Computed values

compound  symmetry  functional  computed band gap [eV]
ordered Cd0.5Hg0.25Zn0.25Te  No. 156  GGA-PBEsol  0.2
Ag7Sn  No. 225  GGA-PBEsol  0.0